With r²SCAN, we obtain for Li substituting for Ni (site 3 of 5) in CoPd2Ni5 [R3m] (20% Li) an average DOS within approximately ±0.4 eV of the Fermi level of 0.801 states/eV per atom, a near-EF spin polarization of -61.00 %, a net spin magnetic moment per cell of 5.349 μB and a largest atomic spin magnetic moment of 2.031 μB.
Calculations on Co2Pt2Cu3 [R3m, no. 160] with r2SCAN+rVV10 yield an average DOS within approximately ±0.4 eV of the Fermi level of 0.642 states/eV per atom, a near-EF spin polarization of -49.17 % and a largest atomic spin magnetic moment of 2.087 μB.
With HSE, we obtain for Ta11W [Cmmm, no. 65] an average DOS within approximately ±0.4 eV of the Fermi level of 0.986 states/eV per atom.
With r²SCAN, we obtain for a C_N center in Ga4NPAs2 [Pmm2, no. 25] (1/4 substitution) an average DOS within approximately ±0.4 eV of the Fermi level of 0.181 states/eV per atom.
Calculations on a V_O^0 center in inverse perovskite La3InO (40-atom host supercell) with v2-sregTM yield an average DOS within approximately ±0.4 eV of the Fermi level of 0.777 states/eV per atom.
With r²SCAN, we obtain for LiCd3Ti4Al4Ga4 [Fmm2, no. 42] an average DOS within approximately ±0.4 eV of the Fermi level of 0.346 states/eV per atom and a mixing energy relative to CdTiAlGa and LiTiAlGa in the Pmm2 structure of 2.868 meV per atom.
Calculations on a Bi_In center in In [I4/mmm, no. 139] (1/32 substitution) with HSE yield an average DOS within approximately ±0.4 eV of the Fermi level of 0.373 states/eV per atom.
Calculations on an Al_Ta center in 2Ha-TaSe2 (1/8 substitution) with MS0 (remark: doubtful: the cells may differ in a second way, such as a distortion that only some of them made, so their differences needn't come from the stated change) yield an average DOS within approximately ±0.4 eV of the Fermi level of 0.508 states/eV per atom.